First-principles data

[r2SCAN shifted to the HSE06 gap + SOC] cesium sodium bismuth chloride (CsNa2BiCl6) [R3, No. 146]: long-wavelength refractive index = 1.82, high-frequency dielectric constant = 3.31, real refractive index (589 nm) = 1.88, long-wavelength birefringence = 0.010, birefringence at 589 nm = 0.013, reciprocal dispersive power = 17
[r2SCAN shifted to the HSE06 gap] lanthanum zinc hafnium oxide (La2ZnHfO6) [R-3, No. 148]: long-wavelength refractive index = 2.04, high-frequency dielectric constant = 4.15, real refractive index (589 nm) = 2.07, long-wavelength birefringence = 0.083, birefringence at 589 nm = 0.087, reciprocal dispersive power = 46
[r2SCAN+rVV10 shifted to the HSE06 gap] Cs2(N3)Cl [P4/mbm]: long-wavelength refractive index = 1.73, high-frequency dielectric constant = 2.98, real refractive index (589 nm) = 1.76, long-wavelength birefringence = 0.178, birefringence at 589 nm = 0.198, reciprocal dispersive power = 35
[r2SCAN shifted to the HSE06 gap] GaSrSbO5 [C2/c, No. 15]: long-wavelength refractive index = 1.82, high-frequency dielectric constant = 3.30, real refractive index (589 nm) = 1.84, long-wavelength birefringence = 0.032, birefringence at 589 nm = 0.032, reciprocal dispersive power = 41
[r2SCAN shifted to the HSE06 gap] gadolinium phosphide (GdP5) [P21/m, No. 11]: long-wavelength refractive index = 3.31, high-frequency dielectric constant = 11.0, real refractive index (589 nm) = 3.74, long-wavelength birefringence = 0.149, birefringence at 589 nm = 0.382, direct absorption onset at α = 1 μm⁻¹ = 1.37 eV
[r2SCAN+rVV10 shifted to the HSE06 gap] cesium cerium neodymium sulfide (Cs3CeNd2S6) [C2/m, No. 12]: long-wavelength refractive index = 2.02, high-frequency dielectric constant = 4.07, real refractive index (589 nm) = 2.07, long-wavelength birefringence = 0.063, birefringence at 589 nm = 0.074, reciprocal dispersive power = 25
[r2SCAN+rVV10 shifted to the HSE06 gap] sodium ruthenium bromide (Na2RuBr6) [P21/c, No. 14]: long-wavelength refractive index = 2.31, high-frequency dielectric constant = 5.33, real refractive index (589 nm) = 2.42, long-wavelength birefringence = 0.057, birefringence at 589 nm = 0.732, direct absorption onset at α = 1 μm⁻¹ = 1.69 eV
[r2SCAN shifted to the HSE06 gap + SOC] Li2SnI6 [P-31m]: long-wavelength refractive index = 2.33, high-frequency dielectric constant = 5.42, real refractive index (589 nm) = 2.44, long-wavelength birefringence = 0.096, birefringence at 589 nm = 0.149, direct absorption onset at α = 1 μm⁻¹ = 1.29 eV